Calculated properties

oxygen vacancy in amorphous indium–gallium–zinc oxide (In:Ga:Zn atomic ratio 3:1:2), 168-atom supercell, sample 3 by HISS + transition-state theory with r²SCAN prefactors (remark: a learned potential made the glass; not checked against measurements; corrected for the glass's own relaxation) -> log₁₀ Dq (cm² s⁻¹), q = +2, at 100 °C -22.1, log₁₀ Dq (cm² s⁻¹), q = +2, at 200 °C -17.7, log₁₀ Dq (cm² s⁻¹), q = +2, at 300 °C -14.8, log₁₀ Dq (cm² s⁻¹), q = +2, at 400 °C -12.8
H_i in a-In-Al-Zn-O (In:Al:Zn = 3:1:2), 154-atom supercell, sample 6 by r²SCAN + transition-state theory (remark: a learned potential made the glass; the activation energy is too high, to judge by measurements on In-Ga-Zn oxides) -> log₁₀ Dq (cm² s⁻¹), q = +1, at 100 °C -16.0, log₁₀ Dq (cm² s⁻¹), q = +1, at 200 °C -12.9, log₁₀ Dq (cm² s⁻¹), q = +1, at 300 °C -10.9, log₁₀ Dq (cm² s⁻¹), q = +1, at 400 °C -9.5
interstitial H in amorphous InGaZnO4 of low density (4.75 g/cm³), 168-atom sample no. 7 by HSE06 + transition-state theory with r²SCAN prefactors (remark: a learned potential made the glass; the activation energy is too high, to judge by measurements) -> base-10 logarithm of the defect diffusivity in cm²/s at 100 °C, Fermi energy at the conduction band edge, with trapping at charge -1 -19.5, base-10 logarithm of the defect diffusivity in cm²/s at 200 °C, Fermi energy at the conduction band edge, with trapping at charge -1 -15.8, base-10 logarithm of the defect diffusivity in cm²/s at 300 °C, Fermi energy at the conduction band edge, with trapping at charge -1 -13.4, base-10 logarithm of the defect diffusivity in cm²/s at 400 °C, Fermi energy at the conduction band edge, with trapping at charge -1 -11.7
H_i in a-In-Ga-Zn-O (In:Ga:Zn = 2:1:2), 161-atom supercell, sample 5 by HSE06 + transition-state theory with r²SCAN prefactors (remark: a learned potential made the glass; the activation energy is too high, to judge by measurements) -> log₁₀ Dq (cm² s⁻¹), q = +1, at 100 °C -19.7, log₁₀ Dq (cm² s⁻¹), q = +1, at 200 °C -15.9
H_i in a-In-Ga-Zn-O (In:Ga:Zn = 1:1:2), 162-atom supercell, sample 8 by r²SCAN + transition-state theory (remark: a learned potential made the glass; the activation energy is too high, to judge by measurements) -> log₁₀ Dq (cm² s⁻¹), q = +1, at 100 °C -15.7, log₁₀ Dq (cm² s⁻¹), q = +1, at 200 °C -12.7, log₁₀ Dq (cm² s⁻¹), q = +1, at 300 °C -10.8
H_i in a-In-Ga-Zn-O (In:Ga:Zn = 2:2:1), average over samples by HSE06 (relaxed in HSE06) + transition-state theory with r²SCAN prefactors (remark: a learned potential made the glass; the activation energy is too high, to judge by measurements) -> log₁₀ Dq (cm² s⁻¹), q = +1, at 100 °C -17.5, log₁₀ Dq (cm² s⁻¹), q = +1, at 200 °C -14.1, log₁₀ Dq (cm² s⁻¹), q = +1, at 300 °C -11.9, log₁₀ Dq (cm² s⁻¹), q = +1, at 400 °C -10.4
H_i in a-In-W-Zn-O (In:W:Zn = 3:1:2), 155-atom supercell, sample 6 by HSE06 (relaxed in HSE06) + transition-state theory with r²SCAN prefactors (remark: a learned potential made the glass; the activation energy is too high, to judge by measurements on In-Ga-Zn oxides) -> base-10 logarithm of the defect diffusivity in cm²/s at 100 °C, Fermi energy at the conduction band edge, with trapping at charge -1 -25.0, base-10 logarithm of the defect diffusivity in cm²/s at 200 °C, Fermi energy at the conduction band edge, with trapping at charge -1 -19.7, base-10 logarithm of the defect diffusivity in cm²/s at 300 °C, Fermi energy at the conduction band edge, with trapping at charge -1 -16.2, base-10 logarithm of the defect diffusivity in cm²/s at 400 °C, Fermi energy at the conduction band edge, with trapping at charge -1 -13.8
H_i in a-In-Ga-Zn-O (In:Ga:Zn = 2:1:1), average over samples by HSE06 (relaxed in HSE06) + transition-state theory with r²SCAN prefactors (remark: a learned potential made the glass; the activation energy is too high, to judge by measurements) -> log₁₀ Dq (cm² s⁻¹), q = +1, at 100 °C -18.2
interstitial H in amorphous In-Ga-Zn oxide (In:Ga:Zn = 1:1:4), 156-atom sample no. 2 by DD-PBE0 + transition-state theory with r²SCAN prefactors (remark: a learned potential made the glass; the activation energy is too high, to judge by measurements) -> log₁₀ Dq (cm² s⁻¹), q = +1, at 100 °C -17.4, log₁₀ Dq (cm² s⁻¹), q = +1, at 200 °C -14.0
interstitial H in amorphous In-Ga oxide (In:Ga = 1:1), 180-atom sample no. 6 by HSE06 (relaxed in HSE06) + transition-state theory with r²SCAN prefactors (remark: a learned potential made the glass; the activation energy is too high, to judge by measurements) -> log₁₀ Dq (cm² s⁻¹), q = +1, at 100 °C -19.8, log₁₀ Dq (cm² s⁻¹), q = +1, at 200 °C -15.9
oxygen vacancy in amorphous indium–gallium–zinc oxide (In:Ga:Zn atomic ratio 5:1:3), 168-atom supercell, sample 2 by HSE06 + transition-state theory with r²SCAN prefactors (remark: a learned potential made the glass; not checked against measurements; corrected for the glass's own relaxation) -> log₁₀ Dq (cm² s⁻¹), q = +2, at 100 °C -19.0
interstitial H in amorphous In-Ti oxide (In:Ti = 5:1), 155-atom sample no. 4 by HSE06 (relaxed in HSE06) + transition-state theory with r²SCAN prefactors (remark: a learned potential made the glass; the activation energy is too high, to judge by measurements on In-Ga-Zn oxides) -> log₁₀ Dq (cm² s⁻¹), q = +1, at 100 °C -14.8, log₁₀ Dq (cm² s⁻¹), q = +1, at 200 °C -12.0, log₁₀ Dq (cm² s⁻¹), q = +1, at 300 °C -10.2, log₁₀ Dq (cm² s⁻¹), q = +1, at 400 °C -9.0
a-SnO2 with interstitial H, average over samples by HSE06 (relaxed in HSE06) + transition-state theory with r²SCAN prefactors (remark: a learned potential made the glass; the activation energy is too high, to judge by measurements on In-Ga-Zn oxides) -> log₁₀ Dq (cm² s⁻¹), q = +1, at 100 °C -18.7, log₁₀ Dq (cm² s⁻¹), q = +1, at 200 °C -15.1, log₁₀ Dq (cm² s⁻¹), q = +1, at 300 °C -12.7, log₁₀ Dq (cm² s⁻¹), q = +1, at 400 °C -11.1
H_i defect in amorphous Sn-Zn oxide, cation ratio Sn:Zn = 1:2, 154-atom supercell, sample 3 by r²SCAN + transition-state theory (remark: a learned potential made the glass; the activation energy is too high, to judge by measurements on In-Ga-Zn oxides) -> base-10 logarithm of the defect diffusivity in cm²/s at 100 °C, Fermi energy at the conduction band edge, with trapping at charge -1 -16.3, base-10 logarithm of the defect diffusivity in cm²/s at 200 °C, Fermi energy at the conduction band edge, with trapping at charge -1 -13.1, base-10 logarithm of the defect diffusivity in cm²/s at 300 °C, Fermi energy at the conduction band edge, with trapping at charge -1 -11.1, base-10 logarithm of the defect diffusivity in cm²/s at 400 °C, Fermi energy at the conduction band edge, with trapping at charge -1 -9.7